First-principles data

At the HSE06 level, a (001)-oriented orthorhombic TaPt₂ surface [#63] (7.1 Å film) (remark: doubtful: it includes the strain energy of another functional's geometry) shows a γ_surf of 2.02 J m⁻². According to HSE06, PtAl4Ge [P4/mmm] has a theoretical band gap E_g of 0.00 eV. At the HSE03 level, a (100)-oriented tetragonal NiAl₂ surface [#139] (10.0 Å film) (remark: doubtful: it includes the strain energy of another functional's geometry) shows a γ_surf of 1.64 J m⁻². According to PET-OMAD-S (machine-learned potential), a neutral Se vacancy (VSe) (site 1 of 4) in monoclinic Sn₃Ge₅Se₅Te₃ [#8] (32-atom cell, from the pure elements) (remark: doubtful: it includes the strain energy of another functional's geometry) has a defect formation enthalpy ΔH_f of 2.04 eV.